Calculated properties

Calculations on Li7Ta11N16 (P2/m) with r²SCAN yield a formation energy from the elements of -1.22 eV/atom.
With r²SCAN, we obtain for the (111) surface plane of CoNiAl₂ intermetallic (Fm3̄m, cubic) an electron work function of 4.58 eV.
Calculations on the (0001) surface plane of NaNbS₂ (sodium niobium sulfide) (P6₃/mmc, hexagonal) (another cut) with r²SCAN (remark: may be polar) yield a surface formation energy of 1.15 J/m².
With r²SCAN, we obtain for the (100) surface plane of melilite-type Be₂O₇SiY₂ a surface formation energy of 1.43 J/m².
With the study of a defect in HSE06 (with r2SCAN's lattice and size correction), we obtain for an Al atom occupying a Be lattice site (AlBe) in AsBeN₃Zn (Cc, monoclinic) a HSE06 aluminum donor ionization energy of 0.74 eV, a HSE06 acceptor ionisation energy of the defect, measured from the top of the valence band of 3.59 eV and a HSE06 depth of the defect's deepest level from the nearer band edge of 0.74 eV.
Calculations on NiAs-type platinum monobismuthide (P6₃/mmc, hexagonal) with r²SCAN yield a magnetic moment per atom of 0.00 μB/atom.
With r²SCAN, we obtain for AgCu6O8 (Pmn21) a calculated density of 5.80 g cm⁻³ and an E_compound − E_competing phases of 46 meV per atom.
With r2SCAN+rVV10, we obtain for Cs₂RaO₂ (cesium radium oxide) (R3̄m, rhombohedral) a bulk modulus B0 of 21 GPa.
Calculations on Ba8Zr3Ta4O24 (Cmmm) with r2SCAN, with faces that a learned potential relaxed and DFT didn't yield a nanoparticle formation energy ΔEf at a size of 5 nm, using slab models relaxed only with a machine-learned interatomic potential of -3.251 eV/atom.
With r²SCAN, we obtain for Li2Mg2W2O9 (P3c1) a bulk modulus B0 of 114 GPa.
Calculations on AsClO₄Sr₂ (Cmce, orthorhombic) with r²SCAN yield a calculated Eg of 5.08 eV.
With r2SCAN+rVV10, we obtain for Tl₂Sn₂Te₃ (thallium tin telluride) (R3̄m, rhombohedral) a formation energy from the elements of -0.29 eV/atom.